Simulation summary

DFT (PBEsol) run on W3Ge (P4/mmm), on the lattice of V3Ge finished: in-plane ρ_0 × λ (⊥ c) = 6.268 10⁻¹⁶ Ω m², out-of-plane (c-axis) ρλ product = 5.801 10⁻¹⁶ Ω m²
HISS run on Zr2RuSi2 (Immm) finished: theoretical E_gap = 0.0 eV
DFT (PBEsol) run on TiCa2O4 (I4/mmm) finished: volume = 12 A^3/atom
vdW-DF-cx run on Ba4PBiO (I4mm), +1.5% shear strain between [100] and [001] finished: E(ε) − E(0) = 0.371 meV per atom, σ_shear = 0.232 GPa
hybrid DFT (HSE06) run on Bi4Sr4RbK3 (I4mm) finished: highest phonon frequency at q = 0 for the cell used in the calculation = 146.6 cm^-1, mixing enthalpy with respect to P4/nmm RbSrBi and P4/nmm KSrBi = 0.772 meV per atom
DFT (PBEsol) run on ZrNa2K2S3Se (Cm) finished: bulk modulus B_0 = 16 GPa
PBEsol+DMFT run on 3R-AlCuO2 finished: largest long-lived d-shell local moment in the paramagnetic state = 0.008 μB, highest instantaneous on-site magnetic moment of the d electrons = 0.365 μB
BEEF-vdW run on SnAgNi2 (P63/mmc) finished: volume = 16 A^3/atom
DFT (r2SCAN) run on Cd3Se2Te (C222) finished: volume = 31 A^3/atom
DFT (LDA) run on Na2TeI6 (P-31m) finished: formation energy from the elements = -1.0 eV atom⁻¹
DFT (r2SCAN) run on SnPdSc (F-43m), with the lattice vectors of ScNiSn finished: mean distance to the closest neighbouring atom = 2.658 angstrom, ⟨d⟩ from the Pd site to its 8 NNs = 2.658 angstrom
hybrid DFT (HSE06) run on AlAgIrMg (F-43m) finished: second-order elastic constant C44 = 76.02 GPa, VRH Poisson's ratio = 0.351, polycrystalline longitudinal elastic wave velocity v_l = 4.582 km s⁻¹, transverse wave speed c_T in a polycrystalline solid = 2.196 km s⁻¹, Debye temperature (elastic) = 296.8 K